hybrid DFT (HSE06) predicts that AgZnGaTe3 (I-42d) has a theoretical bandgap energy of 1.4 eV. hybrid DFT (HSE06) gives K2GeSe3 (P-1) a theoretical bandgap energy of 2.7 eV. hybrid DFT (HSE06) gives Tl3IrCl6 (P21/c) a theoretical bandgap energy of 2.7 eV. DFT (r2SCAN) predicts that Tb5MgIn3 (P63/mcm) (remark: 4f levels left out) has a theoretical bandgap energy of 0.0 eV.